{"formula": "pristine tetragonal SrTiO₃(001) with TiO₂ termination", "case": "etch step *TiF2 + HF(g) → *TiF2-F + H (on 1 O) (HF splitting its H-F bond; once the site has reacted with 2 HF), 1.21 nm^2 surface supercell", "xc": "r2SCAN+rVV10", "remark": "not checked against measurements; other bonds change too; the product isn't quite the equation's; the reference surface relaxed to a lower form", "reaction energy (from the separated reactants to the product) [eV]": -1.92}
{"formula": "(101) surface of α-cristobalite SiO₂ with 4.9 Q³ silanols per nm²", "case": "reaction O-SiH2(NEt2)* + NH2 → O-SiH(NEt2)* + NH3 (hydrogen abstraction by a radical; following O-H* + SiH2(NEt2)2 → O-SiH2(NEt2)* + HNEt2; the grafted Si is bonded to one O of the surface), slab area 1.63 nm² per cell", "xc": "rev-vdW-DF2//r2SCAN+rVV10", "remark": "not checked against measurements", "reaction energy (from the separated reactants to the separated products) [eV]": -0.91, "reaction energy (from the separated reactants to the adsorbed products, before desorption) [eV]": -1.44, "desorption energy of the gaseous product [eV]": 0.53}
{"formula": "amorphous SiOCN network in which 11% of the atoms are hydrogen (simulation cell Si₄₀O₄₀N₁₈C₁₀H₁₄)", "case": "reaction Si-N + H2O → Si-OH + H-N of one molecule with one Si-N bond, one representative 1.76 Å bond, attacked Si coordinated by 2 O and 2 N, leaving N by 3 Si at 119° and 124° to that bond", "xc": "rev-vdW-DF2 on r2SCAN+rVV10 geometries", "remark": "the same calculation in r2SCAN+rVV10 missed its lab check on reaction energies; the glass is a bond-switching model; includes a lasting rearrangement of the glass", "reaction energy (from the free gas and the empty glass, negative if favourable) [eV]": 0.49}
{"formula": "*CH₂CCHCH + *O → *CH₂CCHC + *OH on Rh(111)", "xc": "RPBE//rev-vdW-DF2", "remark": "not checked against measurements", "reaction energy (each species adsorbed separately) [eV]": 0.31}
{"formula": "reaction WH(Cp)* → WH* + (Cp)* on W(110)", "xc": "rev-vdW-DF2", "remark": "this method puts whole depositions too far uphill", "reaction energy (each species adsorbed separately) [eV]": 0.42}
{"formula": "reaction Al(N(CH3)2)(C2H5)* → Al(N(CH3)2)* + C2H5* on Al-terminated γ-TiAl(110)", "xc": "r2SCAN+rVV10//rev-vdW-DF2", "remark": "this method puts whole depositions too far uphill; the slab's lower magnetic state isn't used", "reaction energy (each species adsorbed separately) [eV]": 0.92}
{"formula": "Pt(111) (clean surface)", "case": "reaction MoO2Cl2 → MoO2Cl* + Cl* at a full inhibitor layer of trimethoxy(propyl)silane (bound by Si(nPr)(OMe)3 → SiC6H15O3* + ½ H2; 1.8 per nm²), less one molecule per cell,, simulation cell cross-section 1.67 nm²", "xc": "rev-vdW-DF2//r2SCAN+rVV10", "remark": "not checked against measurements", "reaction energy (from the separated reactants to the adsorbed products) [eV]": -1.86}
{"formula": "dissociation of adsorbed SiCl₃CH₃ to adsorbed CH₃ and SiCl₃ on Si-terminated TiSi(210) (lattice constants b < c < a)", "xc": "optB88-vdW//rev-vdW-DF2", "remark": "not checked against measurements", "reaction energy (each species adsorbed separately) [eV]": -0.49}